{"compound": "(001) monoclinic yttrium tin fluoride YSnF₇ surface", "space_group": "P2₁", "system": "top layer F, then 2 F, from the bulk band edges", "method": "r²SCAN", "electron affinity χ [eV]": 4.86}
{"compound": "(10-1) cryolite-type F₆Na₃Sc surface", "system": "top layer F, then F, from the bulk band edges", "method": "HSE", "electron affinity χ [eV]": 0.49}
{"compound": "(110) monoclinic AsSbSnZn surface", "space_group": "Cc", "system": "top layer half a plane of Sb, then Zn, from the bulk band edges", "method": "r²SCAN+rVV10", "electron affinity χ [eV]": 4.29}
{"compound": "(110) low clinoenstatite MgO₃Si surface", "system": "top layer 2 O, then 2 Mg, from the bulk band edges", "method": "HSE", "electron affinity χ [eV]": 2.03}
{"compound": "(10-14) rhombohedral GeInTe₃ surface", "space_group": "R-3", "system": "top layer Te, then InTe and Ge, from the bulk band edges", "method": "HSE", "electron affinity χ [eV]": 4.52}
{"compound": "(112) tetragonal Ba₂BiCa₂SSb surface", "space_group": "I4mm", "system": "top layer half a plane of Ca, then Ba and Sb, from the bulk band edges", "method": "r²SCAN+rVV10", "electron affinity χ [eV]": 1.87}
{"compound": "(100) monoclinic B₆Na₂O₁₁Zn surface", "space_group": "C2/c", "system": "top layer half a plane of ZnO, then O, from the bulk band edges", "method": "r²SCAN", "electron affinity χ [eV]": 1.78}
{"compound": "Cs2KTiF6", "space_group": "Immm", "system": "(011) surface, ending in half a plane of K over Cs, from the bulk band edges", "method": "r²SCAN+U", "remark": "The ionisation energy lies outside the usual range, so it may be wrong", "electron affinity χ [eV]": -0.28}
{"compound": "(001) tetragonal Cd₄SSeTe₂ surface", "space_group": "I-42m", "system": "top layer half a plane of Cd, then SeS, from the bulk band edges", "method": "HSE", "electron affinity χ [eV]": 4.38}
{"compound": "(100) orthorhombic barium rhenium oxide Ba₂ReO₅ surface", "space_group": "Pnma", "system": "top layer BaO₂ (out of BaReO₂), then O, Re (out of BaReO₂) and BaO, from the bulk band edges", "method": "HSE", "electron affinity χ [eV]": 2.04}
{"compound": "(100) orthorhombic magnesium zinc oxide MgZnO₂ surface", "space_group": "Pmc2₁", "system": "top layer ZnO, then MgO, from the bulk band edges", "method": "HSE", "electron affinity χ [eV]": 3.76}
{"compound": "(0001) hexagonal HHoSe surface", "space_group": "P-6m2", "system": "top layer half a plane of Se, then HoH, from the bulk band edges", "method": "r²SCAN", "remark": "4f levels left out", "electron affinity χ [eV]": 4.24}
{"compound": "(221) orthorhombic bismuth magnesium vanadium oxide BiMg₂VO₆ surface", "space_group": "Cmcm", "system": "top layer half a plane of O, then half a plane of O and O, from the bulk band edges", "method": "r²SCAN", "electron affinity χ [eV]": 3.55}
{"compound": "(210) cubic O₇P₂Th surface", "system": "top layer half a plane of ThO, then O, from the bulk band edges", "method": "r²SCAN", "electron affinity χ [eV]": 1.71}
{"compound": "cubic SrZrO3", "space_group": "Pm-3m", "system": "(100) surface, ending in ZrO2 over SrO, from the bulk band edges", "method": "HSE", "electron affinity χ [eV]": 0.64}
{"compound": "(100) tetragonal calcium tungsten oxide CaWO₄ surface", "space_group": "I4₁/amd", "system": "top layer O, then CaWO₂, from the bulk band edges", "method": "r²SCAN", "electron affinity χ [eV]": 3.27}
{"compound": "Mg2Ti3O8", "space_group": "C2/m", "system": "(110) surface, ending in O over O and MgTi, from the bulk band edges", "method": "HSE", "electron affinity χ [eV]": 3.82}
{"compound": "(110) monoclinic cesium mercury chloride CsHg₅Cl₁₁ surface", "space_group": "C2/m", "system": "top layer Cl, then Hg (out of HgCl) and Cl, from the bulk band edges", "method": "r²SCAN+rVV10", "electron affinity χ [eV]": 4.53}
{"compound": "(112) tetragonal indium aluminum phosphide InAlP₂ surface", "space_group": "P-4m2", "system": "top layer P, then InAl, from the bulk band edges", "method": "HSE", "electron affinity χ [eV]": 3.54}
{"compound": "(010) orthorhombic tin oxide SnO₂ surface", "space_group": "Pbcn", "system": "top layer 2 O, then 2 Sn, from the bulk band edges", "method": "HSE", "electron affinity χ [eV]": 5.50, "measured": "SnO2 (phase not stated): electron affinity 4.3 eV (conduction band minimum relative to vacuum)"}
{"compound": "K2Sn(NH2)6", "space_group": "R-3", "system": "(0001) surface, ending in K over 3 H, from the bulk band edges", "method": "HSE", "electron affinity χ [eV]": 1.12}
{"compound": "SrB12H12", "space_group": "P31c", "system": "(11-20) surface, ending in H (out of BH2) over H (out of BH), H, B (out of BH), BH, B, BH (out of BH2) and BH, from the bulk band edges", "method": "HSE", "electron affinity χ [eV]": 1.47}
{"compound": "(110) orthorhombic magnesium mercury sulfide MgHg₂S₃ surface", "space_group": "Cmc2₁", "system": "top layer MgHgS₂, then MgHgS₂, from the bulk band edges", "method": "r²SCAN+rVV10", "electron affinity χ [eV]": 4.93}
{"compound": "CdSnSbP", "space_group": "Cc", "system": "(110) surface, ending in half a plane of Sb over Cd, Sb and Sn, from the bulk band edges", "method": "r²SCAN+rVV10", "electron affinity χ [eV]": 4.03}
{"compound": "(110) monoclinic Ag₂Al₂S₃Se surface", "space_group": "C2", "system": "top layer Ag, then S and Ag, from the bulk band edges", "method": "HSE", "electron affinity χ [eV]": 3.47}
{"compound": "K2NaCo(CN)6", "space_group": "P21/c", "system": "(001) surface, ending in N over K and C, from the bulk band edges", "method": "r²SCAN", "electron affinity χ [eV]": 2.28}
{"compound": "C8H8BF2LiN2O4", "space_group": "P21/m", "system": "(110) surface, ending in H (out of COH) over 2 H (out of COH3), N (out of NF), C, F, C, CH (out of CH2), CH2, C, BO (out of BOF) and C, from the bulk band edges", "method": "HSE", "electron affinity χ [eV]": 2.87}
{"compound": "(010) orthorhombic CdSSe₄Zn₄ surface", "space_group": "Imm2", "system": "top layer Se, then Zn and Zn, from the bulk band edges", "method": "r²SCAN", "electron affinity χ [eV]": 4.28}
{"compound": "(210) cubic magnesium mercury telluride MgHg₃Te₄ surface", "space_group": "P-43m", "system": "top layer half a plane of Hg, then half a plane of Te, Mg (out of MgHg) and 2 Te, from the bulk band edges", "method": "HSE", "electron affinity χ [eV]": 4.55}
{"compound": "hexagonal elpasolite Cs2NaAlF6", "space_group": "R-3m", "system": "(01-12) surface, ending in Cs over F, from the bulk band edges", "method": "HSE", "electron affinity χ [eV]": -1.27}
{"compound": "(001) InO₄V-I surface", "system": "top layer 2 O, then In, from the bulk band edges", "method": "HSE", "electron affinity χ [eV]": 3.93}
{"compound": "(010) triclinic InAsO₄·H₂O surface", "space_group": "P-1", "system": "top layer O, then H, from the bulk band edges", "method": "HSE", "electron affinity χ [eV]": 3.92}